Computed values

Task: estimate the HSE06 on r²SCAN geometries result for a Ga atom (bonded to 4 O; 3.87 Å from the defect) at interstitial H (charge -1; as H on metal; nearest metals Ga at 1.7 Å, In at 2.0 Å, Ga at 2.6 Å, In at 3.6 Å and Ga at 3.7 Å) in a-InGaO (In:Ga = 3:1) (remark: such values missed their lab check; a learned potential made the glass; usually not the lowest form at this charge).
Answer: ⁷¹Ga quadrupole coupling constant (C_Q) 10.7 MHz

Q: What does r²SCAN with semicore states give for a Ga atom (bonded to 4 O at 1.83 to 1.88 Å) in amorphous InGaZnO_x (In/Ga/Zn molar ratio 1/3/2) (sample 6, generated by quenching, no defect introduced) (remark: such values missed their lab check; a learned potential made the glass)?
A: The ⁷¹Ga quadrupole coupling constant (C_Q) is -19.2 MHz.

Task: estimate the LAK on r²SCAN geometries result for a Ga atom (bonded to 4 O at 1.83 to 1.91 Å) in a-GaZnO (Ga:Zn = 2:1) (sample 8, generated by quenching, no defect introduced) (remark: such values missed their lab check; a learned potential made the glass).
Answer: ⁷¹Ga quadrupole coupling constant (C_Q) 21.5 MHz

Q: What does r2SCAN give for a Ga atom (neighbours O at 1.85, 1.86, 2.06 and 2.11 Å; H at 1.62 Å; nearest metal In at 3.07 Å; 1.62 Å from the defect) at an O vacancy holding two H (charge 0; as two H on metals; the missing O was bonded to 3 In and 1 Ga; nearest metals Ga at 1.8 Å, In at 2.3 Å, In at 2.4 Å, In at 2.5 Å and In at 3.6 Å) in amorphous In-Ga-Zn oxide (In:Ga:Zn = 10:1:1) (remark: such values missed their lab check; a learned potential made the glass; includes a lasting rearrangement of the glass)?
A: The ⁷¹Ga quadrupole coupling constant (C_Q) is 17.9 MHz and the electric field gradient asymmetry parameter is 0.34.

Task: estimate the r2SCAN result for a Ga atom (bonded to 4 O; 3.65 Å from the defect) at an O vacancy holding one H (charge +1; as H on metal; the missing O was bonded to 1 Ga and 2 Zn; nearest metals Ga at 1.8 Å, Zn at 1.9 Å, Zn at 2.6 Å, Zn at 3.4 Å and Ga at 3.4 Å) in amorphous Ga-Zn oxide (Ga:Zn = 1:2) (remark: such values missed their lab check; a learned potential made the glass).
Answer: ⁷¹Ga quadrupole coupling constant (C_Q) 19.2 MHz and electric field gradient asymmetry parameter 0.33

Task: estimate the r2SCAN result for a Ga atom (bonded to 4 O; 3.43 Å from the defect) at interstitial H (charge -1; as H on metal; nearest metals Ga at 1.6 Å, In at 2.1 Å, Ga at 3.0 Å, Ga at 3.1 Å and Ga at 3.4 Å) in a-InGaO (In:Ga = 2:1) (remark: such values missed their lab check; a learned potential made the glass; usually not the lowest form at this charge).
Answer: ⁷¹Ga quadrupole coupling constant (C_Q) 23.5 MHz and electric field gradient asymmetry parameter 0.55

Q: What does LAK on r²SCAN geometries give for a Ga atom (bonded to 4 O; 2.61 Å from the defect) at an O vacancy (charge +2; the missing O was bonded to 3 In and 1 Ga; nearest metals In at 2.2 Å, In at 2.3 Å, In at 2.5 Å, Ga at 2.6 Å and Ga at 3.1 Å) in amorphous InGaZnO_x (In/Ga/Zn molar ratio 2/1/3) (remark: such values missed their lab check; a learned potential made the glass)?
A: The ⁷¹Ga quadrupole coupling constant (C_Q) is -12.0 MHz.

Q: What does r2SCAN give for a Ga atom (with a share of the trapped electrons; neighbours O at 1.89, 1.91 and 1.94 Å; nearest metal Zn at 2.56 Å; 1.51 Å from the defect) at an O vacancy with one H 2.1 Å away (charge -1; as H on metal; the missing O was bonded to 1 Ga and 2 Zn; the metals nearest to the vacant site are Ga at 1.5 Å, Zn at 1.6 Å, Zn at 1.9 Å, Ga at 3.3 Å and Zn at 3.4 Å) in amorphous InGaZnO_x (In/Ga/Zn molar ratio 1/1/4) (remark: such values missed their lab check; a learned potential made the glass; it may ionize in a larger cell; metals trap two of the electrons, and in HSE06 such forms are almost never as stable as charge +1)?
A: The ⁷¹Ga quadrupole coupling constant (C_Q) is -16.9 MHz and the electric field gradient asymmetry parameter is 0.53.

Task: estimate the LAK on r²SCAN geometries result for a Ga atom (with a share of the trapped electrons; neighbours O at 1.88, 1.90 and 1.93 Å; nearest metal Zn at 2.41 Å; 2.97 Å from the defect) at interstitial H (charge -1; as a hydroxyl; nearest metals Ga at 2.3 Å, In at 2.6 Å, In at 2.8 Å, In at 2.8 Å and Ga at 3.0 Å) in amorphous InGaZnO_x (In/Ga/Zn molar ratio 3/1/2) (remark: such values missed their lab check; a learned potential made the glass; it may ionize in a larger cell; metals trap two of the electrons, and in HSE06 such forms are almost never as stable as charge +1; the sign means little, as η is near 1).
Answer: ⁷¹Ga quadrupole coupling constant (C_Q) 11.5 MHz and electric field gradient asymmetry parameter 0.78

Task: estimate the LAK on r²SCAN geometries result for a Ga atom (bonded to 4 O; 3.17 Å from the defect) at interstitial H (charge +1; as a hydroxyl; nearest metals Zn at 2.4 Å, Ga at 2.5 Å, Ga at 2.5 Å, In at 2.7 Å and In at 2.8 Å) in amorphous In-Ga-Zn oxide (In:Ga:Zn = 1:4:1) (remark: such values missed their lab check; a learned potential made the glass).
Answer: ⁷¹Ga quadrupole coupling constant (C_Q) 10.7 MHz

Q: What does r²SCAN with semicore states give for a Ga atom (bonded to 5 O at 1.84 to 2.06 Å) in amorphous Ga-Zn oxide (Ga:Zn = 5:1) (defect-free, quenched sample 4) (remark: such values missed their lab check; a learned potential made the glass)?
A: The ⁷¹Ga quadrupole coupling constant (C_Q) is -12.5 MHz.

Q: What does LAK on r²SCAN geometries give for a Ga atom (bonded to 4 O; 3.16 Å from the defect) at an O vacancy (charge +2; the missing O was bonded to 1 In and 2 Ga; nearest metals In at 2.4 Å, Ga at 2.4 Å, Zn at 2.7 Å, Zn at 2.8 Å and Zn at 3.0 Å) in amorphous In-Ga-Zn oxide (In:Ga:Zn = 1:2:1) (remark: such values missed their lab check; a learned potential made the glass; the sign means little, as η is near 1)?
A: The ⁷¹Ga quadrupole coupling constant (C_Q) is -10.3 MHz.